Computed values

r²SCAN ΔSCF on r²SCAN+rVV10 geometries run on amorphous Al2O3 with a surface OH density of 7.2 nm⁻², C atom (in a molecule with no bond to the surface; bonded to 2 H, C and Ru; one of 2 alike) of intact adsorbed tricarbonyl(2,3-dimethylbutadiene)ruthenium, at a coverage of 0.90/nm² (remark: its lab check passed, but had no case like this; one small patch, and a learned potential made the glass; the surface is metastable, as it has a lower form) finished: C 1s BE (vs. E_vac of the adsorbate-free surface, one-point calibration to experiment) = 289.36 eV
HSE06 on r²SCAN geometries run on amorphous In-Ga-Zn oxide (In:Ga:Zn = 4:1:1), O atom (bonded to 2 In, 1 Ga and 1 Zn; 3.01 Å from the defect) at interstitial H (charge -1; as a hydroxyl; nearest metals Ga at 2.5 Å, Ga at 2.5 Å, In at 2.6 Å, In at 2.7 Å and In at 2.8 Å) (remark: such values missed their lab check; a learned potential made the glass; the structure isn't a minimum in HSE06; metals trap two of the electrons, and in HSE06 such forms are almost never as stable as charge +1) finished: ¹⁷O quadrupole coupling C_Q (eQV_zz/h) = -0.98 MHz
r²SCAN+rVV10 run on α-cristobalite SiO2(101) surface with 4.9 single silanol groups/nm², reaction O-BBr2* + H2O → O-BBr(OH)* + HBr (co-reactant's ligand exchange; following O-H* + BBr3 → O-BBr2* + HBr; the grafted B is bonded to one O of the surface), 1.63 nm² surface cell finished: d_B–O (newly formed bond, final state) = 1.35 Å, d_H–O (newly formed bond, final state) = 0.97 Å
HSE06 on r²SCAN geometries run on amorphous In-Ga-O with In:Ga = 2:1, O atom (bonded to 2 In and 2 Ga at 1.84 to 2.31 Å), melt-quench model no. 8, without defects (remark: such values missed their lab check; a learned potential made the glass) finished: ¹⁷O quadrupole coupling C_Q (eQV_zz/h) = -1.68 MHz
LAK ΔSCF on r²SCAN geometries run on amorphous In-Ga-Zn oxide (In:Ga:Zn = 1:1:2), Ga atom (with a share of the trapped electrons; neighbours O at 1.87, 1.93 and 2.00 Å; nearest metal In at 2.74 Å; 2.22 Å from the defect) at an O vacancy holding one H (charge -1; as H on metal; the missing O was bonded to 1 In, 1 Ga and 2 Zn; nearest metals In at 2.0 Å, Zn at 2.0 Å, Zn at 2.1 Å, Ga at 2.2 Å and Zn at 3.4 Å) (remark: not checked against measurements; a learned potential made the glass; metals trap two of the electrons, and in HSE06 such forms are almost never as stable as charge +1; without the cell's charged background, about 0.2 eV higher per unit of positive charge) finished: Ga 2p core-level binding energy shift relative to the Ga average in the defect-free film = -0.15 eV
r2SCAN run on a C dangling bond (backed by three Si) with added NH2 near the interface of Al2O3 on 4H-SiC(0001), 1.1 Å into the 4H-SiC from interface 2, the C face, (000-1), of 4H-SiC against Al2O3 (remark: one site in one model; shallow levels aren't counted; a lower structure may be missing; the passivant also bonds to other atoms; its depth differs with its charge) finished: lowest-energy charge state throughout the 4H-SiC gap = 0.00 e
r²SCAN on HSE06 geometries run on w-aluminum nitride, Ge_Al-Si_Al complex, charge +1, spin 1/2, about Cs symmetry, nucleus: Al with 4 N at 1.88 to 1.90 Å, 3.16 Å from the atom with the most spin, mean of 2 alike (remark: this charge is never the stable one; the sign means little, as η is near 1) finished: ²⁷Al quadrupolar coupling constant = -2.20 MHz
r²SCAN+rVV10 run on AlN in the flat-layer P6_3/mmc-type hexagonal structure (planarity imposed), with Mg on 16.7% and Zr on 16.7% of cation sites, in-plane lattice fixed to that of wurtzite (0001) at 0% biaxial strain, one Al32Mg8Zr8N48 special quasirandom structure finished: cell volume normalised by the number of cation sites = 20.69 Å3, ratio of lattice constants c/a = 1.401, half the trace of the in-plane stress tensor (tensile positive) = -24.7 GPa